Computed values

MoSeS (P-3m1) by r2SCAN+rVV10 => sulfur electric field gradient (Vzz) -5.49 ×10²¹ V/m², asymmetry parameter of the electric field gradient at S 0.00, S quadrupolar coupling magnitude 9.21 MHz, highest pure quadrupole resonance frequency of sulfur 4.61 MHz